Computed values

Compound	Space group	Functional	Result
monoclinic Nd(SH)2Cl	P2_1/m, monoclinic	r2SCAN	E_f -1.36 eV atom⁻¹
Ta2CrSi6	C222	r2SCAN	ρλ along the worst axis 71.1 ×10⁻¹⁶ Ω m²
tetragonal La2PdAu3As4 (lanthanum palladium gold arsenide)	P-4m2, tetragonal	r2SCAN	optical dielectric constant (real part, 633 nm) 1.4; ε″(633 nm) 19
ScMg14In	P4/mmm	r2SCAN	E_f 0.00 eV atom⁻¹
monoclinic C12H24N2O2	P2_1/c, monoclinic	r²SCAN+rVV10	modulus of rigidity (G) 7.5 GPa; tensile modulus 19.3 GPa; Poisson's coefficient ν 0.28; volumetric mass density 1.29 g/cm^3; B 13.4 GPa; universal anisotropy factor AU 3.3
MgPt2Ge	Cmcm	r2SCAN	N(EF) including spin-orbit coupling 0.23 per eV per atom
Ba2Pd4InGa3	P-4m2	r2SCAN	calculated Eg 0.00 eV
monoclinic K(H2SeO3)(HSeO3)	P2_1/c, monoclinic	r²SCAN+rVV10	O 2p orbital occupancy per atom 4.9; occupied O 2p band centre relative to the VBM -2.68 eV